r2SCAN+U predicts that orthorhombic Sr$_7$CrTa$_4$V$_4$O$_{24}$ (#35) has a volume of 12.5 Å³ per atom.
hybrid DFT (HSE06) predicts that TlAlW2O8 (P-3m1) has a calculated least direct gap of 5.94 eV and a calculated band gap with spin-orbit coupling of 5.73 eV.
DFT (r2SCAN) predicts that monoclinic LaTa$_3$O$_9$ (#11) has a density of 8.01 g/cm³, an energy above competing phases of -8 meV/atom and a cohesive energy of 7.42 eV/atom.
DFT (r2SCAN) gives monoclinic CaHg$_3$O$_2$ (#12) a magnetic moment of 0.00 μB per atom.
DFT (r2SCAN) gives a (211)-oriented cubic Ca$_3$B$_2$N$_4$ surface (#199) (remark: may be polar) a surface energy of 1.09 J/m².
DFT-PBEsol gives a (0001)-oriented rhombohedral Ni$_4$Ga$_2$Ge$_5$ surface (#166) (spin polarization neglected) a surface energy of 0.93 J/m².
DFT (r2SCAN) gives Zr2(CN2)N2 (P21/c) a density of 5.06 g/cm³, an energy above competing phases of 91 meV/atom and a cohesive energy of 6.64 eV/atom.
r2SCAN+U gives CdMnO2 (R-3m) a bulk modulus of 155 GPa.